Calculated properties

Formula	Space group	Case	Theory	Remark	Result
TiTa2NbMo4 intermetallic	R-3m	-	r²SCAN+SOC	-	electronic DOS in a window of about ±0.2 eV centered on the Fermi energy 0.964 states/eV per atom
MgCu6Al	Amm2	-	DFT (r2SCAN)	-	computed Eg 0.0 eV
strontium lanthanum oxide (SrLa2O4)	Fd-3m	Hf incorporated on the La sublattice, 1 out of 8	HSE12	-	computed max. energy gap near EF 4.115 eV; computed energy gap between occupied and unoccupied states 0.513 eV; total magnetic moment per cell 1 μ_B; maximum spin magnetic moment on a single atom 0.034 μ_B
NaMnSi2O6	C2/c	neutral Na vacancy, 40-atom cell	PBEsol+DMFT	-	largest local d moment surviving at long times in the paramagnet 3.910 μ_B; maximum equal-time d-shell moment 3.986 μ_B
ordered HgSe0.5S0.5	Cm	-	MACE-MPA-0 (machine-learned potential)	-	Voigt–Reuss–Hill shear modulus 12.75 GPa; E_VRH 34.81 GPa; highest phonon frequency at q = 0 for the cell used in the calculation 235.3 1/cm; ΔH_mix relative to HgSe (P63mc) and HgS (P63mc) 2.136 meV atom⁻¹; Voigt-Reuss-Hill Poisson ratio ν_VRH 0.365; speed of sound (longitudinal, polycrystalline) 2.862 km/s
hafnium nickel carbide (Hf2NiC)	Cmcm	(110) surface plane, film 13.1 angstroms in thickness	DFT (PBEsol)	-	surface energy γ 2.8 J/m2
zirconium rhenium selenide (ZrReSe4)	P-1	neutral Se self-interstitial, 36-site supercell, all Δμ = 0 relative to the elemental phases	optB88-vdW	doubtful: it includes the strain energy of another functional's geometry	E_form 2.0 eV
sodium rhodium sulfide (NaRhS2)	P-3m1	(11-20) surface plane, film 3.6 angstroms in thickness	DFT (PBEsol)	-	surface energy γ 0.8 J/m2
Zr4InSiC2	P-6m2	(11-20) surface plane, film 5.0 angstroms in thickness	DFT (PBEsol)	-	surface energy γ 2.2 J/m2
InGa3Te2Se2	Cm	sheet, 1 layer	SevenNet-l3i5+D3(BJ) (machine-learned potential)	-	cleaving energy 0.3 J/m2
CoPd intermetallic	P-6m2	(11-20) surface plane, film 4.0 angstroms in thickness	hybrid DFT (HSE06)	doubtful: the cells may be in different spin or electronic states, so their differences needn't come from the stated change	electronic DOS in a window of about ±0.2 eV centered on the Fermi energy 0.161 states/eV per atom; spin polarization near EF 4.18 %
platinum silicide (PtSi2)	Pnnm	(010) surface plane, film 12.0 angstroms in thickness	DFT (r2SCAN)	-	computed Eg 0.0 eV
yttrium telluride (Y2Te3)	Fddd	(001) surface plane, film 12.9 angstroms in thickness	HISS	-	ionization potential 5.7 eV
NbW3Mo8 intermetallic	Cmmm	-	r²SCAN+D3(BJ)-ATM+SOC	-	electronic DOS in a window of about ±0.4 eV centered on the Fermi energy 0.520 states/eV per atom
Nb5Sn intermetallic	C2/m	Al incorporated on the Sn sublattice, 1 out of 4	r²SCAN+SOC	doubtful: it includes the strain energy of another functional's geometry	substitutional energy 0.0 eV
PtAu2Sn3	R-3c	In substituting for Sn, 1 in 12	HSE03	-	electronic DOS in a window of about ±0.4 eV centered on the Fermi energy 0.320 states/eV per atom